First-principles data

| Crystal | Space group | Theory | Bulk modulus [GPa] |
|---|---|---|---|
| tetragonal TaVPt$_6$ | P4/mmm | r2SCAN | 259 |
| monoclinic LiNiO$_2$ | C2/m | r²SCAN+U | 136 |